compound & symmetry & case & functional & remark & result \\
\hline
Mg3Hf2ZrO9 & Cmmm & - & SCAN & doubtful: it includes the strain energy of another functional's geometry & formation energy per atom -2.96 eV atom⁻¹ \\
monoclinic cesium bromide CsBr$_{2}$ & C2/m & - & PET-OMat-S+D3(BJ) (machine-learned potential) & - & cell volume per atom 46.3 Å³/atom \\
tetragonal intermetallic Co$_{2}$Ni$_{3}$Ag & P4/mmm & (001) plane strained biaxially by +1.5%, remaining dimensions unchanged & GGA-PBEsol & - & total magnetic moment per atom 0.89 Bohr magnetons per atom \\
monoclinic Ba$_{2}$Br$_{2}$CN$_{2}$ & C2/m & (001) biaxial strain, ε = -0.5% & GGA-PBEsol & - & cell volume per atom 25.7 Å³/atom \\
tetragonal At$_{2}$Cl$_{2}$Cs$_{2}$Pb & I4/mmm & - & HSE & - & lowest optical phonon frequency at Γ (imaginary shown as negative) 21.23 cm-1 \\
hexagonal magnesium niobium boride MgNb$_{2}$B$_{6}$ & P6/mmm & - & r²SCAN & - & electronic density of states near the Fermi level (within about 0.2 eV) 0.152 states/eV per atom \\
rhombohedral B$_{2}$NbO$_{6}$Rb & R$\bar{3}$ & same cell size and shape as KB$_{2}$NbO$_{6}$ & N12 & without LO-TO splitting & highest optical phonon frequency at Γ 1270 cm-1 \\
TiSi3C4 & Pmm2 & - & MS1 & - & formation energy per atom -0.13 eV atom⁻¹ \\